* reaction CH3OH* → CH3* + OH* on Rh(111) precovered with 1.9 (MeCp) per nm², 1.57 nm² cell: rev-vdW-DF2 (remark: this method missed its lab check on clean surfaces' barriers) E<sub>a</sub> from the adsorbed reactant 1.95 eV, reverse activation energy relative to the separately adsorbed products 2.17 eV, E<sub>a</sub>,app (from the gas-phase reactant) 1.44 eV
* reaction Ir(MeCp)(cod)* → Ir(cyclo[CCH2CH2CHCHCH2CH2CH])(MeCp)* + H* on Ir(111) precovered with 7.4 O per nm², 1.61 nm² cell, cod: 1,5-cyclooctadiene: optB88-vdW//rev-vdW-DF2 (remark: the same calculation in rev-vdW-DF2 missed its lab check on clean surfaces' barriers; includes a transfer of charge that depends on the cell, and is probably overstated) E<sub>a</sub> from the adsorbed reactant 1.43 eV
* reaction Ni(CH2CHCH2)(Cp)* → Ni(CH2CHCH)(Cp)* + H* on Al/Ni-terminated NiAl(110) precovered with 12.8 Al per nm², 0.94 nm² cell: rev-vdW-DF2 (remark: this method missed its lab check on clean surfaces' barriers; the surface itself rearranges) E<sub>a</sub> from the adsorbed reactant 0.95 eV, E<sub>a</sub>,app (from the gas-phase reactant) -1.01 eV
* CH<sub>3</sub>CH(CH<sub>2</sub>)CH<sub>3</sub> transfer from adsorbed CpAl(CH<sub>3</sub>CH(CH<sub>2</sub>)CH<sub>3</sub>)2 to the Al/Ru-terminated RuAl(110) surface to leave adsorbed CpAl(CH<sub>3</sub>CH(CH<sub>2</sub>)CH<sub>3</sub>): RPBE//rev-vdW-DF2 (remark: an adsorbate's ring lies on the surface, and has nearly left its metal; the barrier may be too low, as DFT didn't follow the whole path) E<sub>a</sub> from the adsorbed reactant 0.54 eV
* the reaction Ru(CO)5* → Ru(CO)4* + CO* on Ru(0001) precovered with 7.5 H per nm², 1.59 nm² cell: RPBE//rev-vdW-DF2 (remark: a ligand is bound by another atom than usual; it may split as it lands) E<sub>a</sub> from the adsorbed reactant 0.11 eV
* the reaction cyclo[C(CH3)CH2CH2CHCH]* → MeCpH* + H* on Al-terminated D023-ZrAl3(110), MeCpH: 1-methylcyclopentadiene: optB88-vdW//rev-vdW-DF2 (remark: the same calculation in rev-vdW-DF2 missed its lab check) E<sub>a</sub> from the adsorbed reactant 1.26 eV
* reaction Ni(cyclo[CCHCHCHCH])(NO)* → Ni(NO)* + cyclo[CCHCHCHCH]* on Ni/Si-terminated NiSi(010) (axes b < a < c): optB88-vdW//rev-vdW-DF2 (remark: the same calculation in rev-vdW-DF2 missed its lab check; an adsorbate's ring lies on the surface, and has nearly left its metal) E<sub>a</sub> from the adsorbed reactant 0.10 eV
* SiHCl<sub>3</sub>* → SiCl<sub>3</sub>* + H* over Si-terminated CoSi<sub>2</sub>(111) in the presence of 1.3 iPr-amd per nm², 1.49 nm² cell, iPr-amd: N,N'-diisopropylacetamidinate: RPBE//rev-vdW-DF2 (remark: the reactant is unbound in this method, so this means little) E<sub>a</sub> from the adsorbed reactant 1.83 eV
* reaction Cu(hfac)(cod)* → Cu(CF3C(O)CC(CF3)O)(cod)* + H* on Al-terminated θ-CuAl2(001) precovered with 1.6 CH3CH(CH2)CH3 per nm², 1.83 nm² cell, cod: 1,5-cyclooctadiene, hfac: hexafluoroacetylacetonate: RPBE//rev-vdW-DF2 (remark: the surface itself rearranges; an adsorbed state may be short-lived; it may split as it lands; the layer has a lower arrangement that the search missed; the layer rearranges into a lower form than its reference) E<sub>a</sub> from the adsorbed reactant 2.02 eV
* the reaction PH2* → PH* + H* on Al/Cu-terminated η2-CuAl(001) (axes b < c < a): RPBE//rev-vdW-DF2 E<sub>a</sub> from the adsorbed reactant 1.02 eV
* *MoO<sub>2</sub>Cl<sub>2</sub> → *MoO<sub>2</sub>Cl + *Cl on CO*-precovered Mo(321), 7.2 CO* nm⁻², 1.11 nm² cell: optB88-vdW//rev-vdW-DF2 (remark: the same calculation in rev-vdW-DF2 missed its lab check on clean surfaces' barriers; the layer rearranges into a higher form than its reference, and a lower one may exist; it may split as it lands; the barrier may be too high, as the path starts above the reactants' lowest state; the surface itself rearranges) E<sub>a</sub> from the adsorbed reactant 0.73 eV
* C<sub>2</sub>H<sub>5</sub>* dissociating to CH<sub>3</sub>* + CH<sub>2</sub>* on Si/Ti-terminated C54 TiSi<sub>2</sub>(131) in the a < b < c axis convention: optB88-vdW//rev-vdW-DF2 (remark: the same calculation in rev-vdW-DF2 missed its lab check) E<sub>a</sub> from the adsorbed reactant 1.12 eV